Computed values

Within rev-vdW-DF2 on r2SCAN+rVV10 geometries, the reaction Si-O + HF → Si-F + H-O of one molecule with one Si-O bond in amorphous phase of Si₂N₂O (at one 1.64 Å bond picked as typical, with the attacked Si bonded to 1 O and 3 N, and the leaving O to 2 Si at an angle of 114° to the bond) (remark: the same calculation in r2SCAN+rVV10 missed its lab check on reaction energies; a learned potential made the glass; the attacked bond doesn't fully break) is found to have an overall reaction energy from the free gas molecule and guest-free glass to the product (negative if downhill) of 1.25 eV.